Compound	Symmetry	Method	Bulk modulus [GPa]
monoclinic Sc2HfCo2	C2/c	r2SCAN meta-GGA	104
rhombohedral Cd2P2Se6	R-3	r2SCAN+rVV10	28